Computed values

NaScF4 (I41/amd) | r2SCAN | formation energy: -3.81 eV atom⁻¹
AsCoMnNi (P4/nmm) | PBE | ρ: 8.28 g/cm3 | energy relative to the most stable decomposition products: 140 meV per atom | cohesive energy: 4.24 eV atom⁻¹ | density of states at the Fermi level: 0.51 per eV per atom